Computed values

| compound | symmetry | case | theory | remark | result |
|---|---|---|---|---|---|
| tetragonal scheelite BiO4V | - | Cd-on-vanadium substitution (Cd(V)), substituted fraction x = 1/4 | AM05 | - | net spin moment of the cell 0.945 μB; largest spin moment on one atom 0.178 μB |
| TlHgAsS3 | Cmce | Au substituting for Hg, 1 in 4 | DD-r2SCANH | doubtful | net spin moment of the cell 0.500 μB; largest spin moment on one atom 0.156 μB |
| Y3RuO6 | R-3 | neutral Y-on-Ru antisite (site 1 of 2), 40-atom cell | DFT-r2SCAN | - | net spin moment of the cell 3.002 μB; largest spin moment on one atom 1.226 μB |
| ilmenite NiTiO3 | R-3 | La substituting for Ti, 1 in 8 | DFT-PBEsol | not the ground state | net spin moment of the cell 15 μB; largest spin moment on one atom 1.464 μB |
| cubic Ba2FeO6Ru | Fm-3m | N-on-O substitution (N(O)), substituted fraction x = 1/24 | DFT-r2SCAN | not the ground state; doubtful: the cells may be in different spin or electronic states, so their differences needn't come from the stated change | net spin moment of the cell 29 μB |
| tetragonal O4SiZr | I4_1/amd | W-on-Si substitution (W(Si)), substituted fraction x = 1/6 | mBJ | - | net spin moment of the cell 2 μB; largest spin moment on one atom 1.536 μB |
| tetragonal Co5Sb5V4 | I-4 | neutral Co vacancy (Vac(Co)) (7-fold site), supercell size: 28 atoms | r2SCAN+rVV10 | - | net spin moment of the cell 1 μB; largest spin moment on one atom 1.065 μB |
| monoclinic AlAs2Ga | Pm | neutral native As interstitial (As(i)), supercell size: 48 atoms | MS-B86bl | - | net spin moment of the cell 1 μB; largest spin moment on one atom 0.160 μB |
| hexagonal MoS2Te2W | P-6m2 | neutral W vacancy (V(W)), supercell size: 24 atoms | r2SCAN+rVV10 | doubtful: the moment doesn't fit the electron count, so bands are partly filled on this k-mesh | net spin moment of the cell 1.499 μB; largest spin moment on one atom 0.183 μB |
| Ta2O5 | Pmmn | Rh substituting for Ta, 12.5% Rh | PBEsol+SOC | - | net spin moment of the cell 1.99 μB; largest spin moment on one atom 0.826 μB; largest orbital moment on one atom, in size 0.015 μB |
| tetragonal CaO2Sr | P4/mmm | P-on-O substitution (P(O)) (next to 2 Ca and 4 Sr), substituted fraction x = 1/16 | DFT-HSE06 | - | net spin moment of the cell 1 μB; largest spin moment on one atom 0.578 μB |
| Nb8FeCo7Si8 | P-4m2 | far pair | r2SCAN+rVV10 | - | net spin moment of the cell 2 μB; largest spin moment on one atom 1.130 μB; interaction energy of the pair (negative for attraction) -0.142 eV |